First-principles data

| Compound | Symmetry | Functional | Remark | Energy of formation [eV/atom] | experiment |
|---|---|---|---|---|---|
| cadmium phosphide (Cd3P2) | Pn-3m, no. 224 | PET-OMat-S (machine-learned potential) | - | 0.1 | Cd3P2 (P42/nmc): formation enthalpy -24 kcal/mol, or -0.208 eV/atom |
| Sc2AlN3 | C2/m, no. 12 | PET-MAD-S 1.6 (machine-learned potential) | - | -1.9 | - |
| Ag6SiSb | Pmm2, no. 25 | DFT (r2SCAN) | doubtful: it includes the strain energy of another functional's geometry | 0.2 | - |
| AgCu5Sn2 | Pm, no. 6 | MACE-MPA-0 (machine-learned potential) | - | 0.0 | - |